| Formula | Symmetry | System | Functional | Remark | Result |
|---|---|---|---|---|---|
| CuCdGeO4 | Imma | (001) surface, slab: large | the study of adsorption in HSE06 (starting from r2SCAN's structures) | - | adsorption energy of OH by HSE06 0.85 eV |
| Er₈Co₂₃PdB₁₆ | Fmmm, orthorhombic | - | r2SCAN | 4f moments left out; the magnetic order is undecided | magnetic moment 0.00 μB/atom |
| LuO(OH) (lutetium oxide hydroxide) | Pnma, orthorhombic | - | r2SCAN | - | shear modulus 48 GPa; Young's modulus 124 GPa |
| YSc2Ge6SbTe12 | P-1 | (100) surface | r2SCAN | - | surface energy 0.23 J/m2 |
| Li₂MgSiTe₄ | Pmn2₁, orthorhombic | - | HSE06 | - | magnetic moment 0.00 μB/atom |
| Ho₂Ni₁₂As₇ | P6̄, hexagonal | - | r2SCAN | 4f moments left out | magnetic moment 0.00 μB/atom |
| CaHf₂GeO₇ | Cmcm, orthorhombic | - | HSE06 | - | calculated band gap 6.13 eV |
| BaBiO₃ (barium bismuth oxide) | P2₁/c, monoclinic | - | r2SCAN, with faces that a learned potential relaxed and DFT didn't | - | formation energy of a 5 nm particle, from slabs that a learned potential relaxed and DFT didn't -1.838 eV per atom |
| Fe2P-type Pt₂Ge | P6̄2m, hexagonal | - | r2SCAN | - | density 16.55 g/cm³; cohesive energy 5.44 eV/atom; states at Fermi level 0.19 per eV per atom |
| HfNb₈WC₈H₂ | Cm, monoclinic | - | r2SCAN | - | volume 11.1 Å³/atom |
| Si16C15N | Cm | - | HSEsol | - | volume 10.2 Å³/atom |
| LiTa3Os4 | I41/amd | (114) surface | r2SCAN | - | work function 4.08 eV |
| CsAgZrTe₂S | Cmcm, orthorhombic | - | r2SCAN+rVV10 | - | magnetic moment 0.00 μB/atom |
| Mn₄Ni₅Al₃ | P3m1, trigonal | - | r2SCAN | - | density 6.68 g/cm³; energy above competing phases 24 meV/atom; cohesive energy 4.34 eV/atom; states at Fermi level 0.54 per eV per atom |
| ScNbO₄ (scandium orthoniobate) | I4̄m2, tetragonal | - | r2SCAN | - | mean surface energy of the equilibrium shape 0.91 J/m²; share of the equilibrium shape on its main form of face 75 %; flatness of the equilibrium shape 1; elongation of the equilibrium shape 1.56; sphericity of the equilibrium shape 0.88; formation energy of a 5 nm particle -3.228 eV per atom |
| Cu₂AlTe₃ | Imm2, orthorhombic | - | r2SCAN | - | density 5.59 g/cm³; energy above competing phases 2 meV/atom; cohesive energy 3.34 eV/atom; states at Fermi level 0.48 per eV per atom |
| MgCN₂ (magnesium carbodiimide) | R3̄m, rhombohedral | - | HSE06 | - | calculated band gap 5.05 eV |
| BiSbTeSe₂ | R3m, rhombohedral | - | r2SCAN+rVV10 | - | formation energy -0.32 eV/atom |
| La₆SiTe₅ | P3̄m1, trigonal | - | r2SCAN+D4 | - | shear modulus 28 GPa; Young's modulus 73 GPa |
| Nb₃Te₂I₆ | P3m1, trigonal | - | r2SCAN+D4 | - | volume 32.5 Å³/atom |
| (010) LiSr₁₅(O₂)₁₆ surface | Cm, monoclinic | - | r2SCAN | - | surface energy 1.17 J/m2 |
| Cs₂Sr₂HfTi₂O₈F₂ | Fmm2, orthorhombic | - | HSE06 | - | calculated least direct gap 4.76 eV |
| (311) C54 titanium digermanide surface | - | - | PBEsol | - | surface energy 1.51 J/m2 |
| (001) K₂WS₄ surface | Pnma, orthorhombic | against: water | HSE06, as a correction to r2SCAN+rVV10 | - | ionisation energy by HSE06 5.48 eV; electron affinity by HSE06 2.94 eV |
| NaSr₃SiS₃ | P4̄2m, tetragonal | V_S[0] | r2SCAN | - | change of the net moment by a vacancy 0.00 μB |
| RaGe2O5 | P-1 | - | HSE06 | - | formation energy -2.01 eV/atom |
| (001) Ce₂MnN₃ surface | Immm, orthorhombic | - | PBEsol | - | work function 2.28 eV |
| Co₅Ge₂Sb | I4/mcm, tetragonal | - | r2SCAN | - | density 8.98 g/cm³; energy above competing phases 222 meV/atom; cohesive energy 4.10 eV/atom; states at Fermi level 0.19 per eV per atom |
| MgNi₂ | P6₃/mmc, hexagonal | elements: metals | r2SCAN | - | energy of the cheapest swap of two unlike atoms 1.37 eV |
| Al₃CrO₆ | P2₁/m, monoclinic | - | r2SCAN+U, with faces that a learned potential relaxed and DFT didn't | - | formation energy of a 5 nm particle, from slabs that a learned potential relaxed and DFT didn't -3.007 eV per atom |
| RuTaO₄ | P4̄2₁m, tetragonal | - | r2SCAN | - | largest atomic moment 0.47 μB; magnetisation 0.00 T; lead of parallel spins over the best other order -11.5 meV per magnetic atom |
| MgRu₈Ga₂₃ | Cm, monoclinic | - | r2SCAN | - | density 7.16 g/cm³; energy above competing phases 19 meV/atom; cohesive energy 4.05 eV/atom; states at Fermi level 0.26 per eV per atom |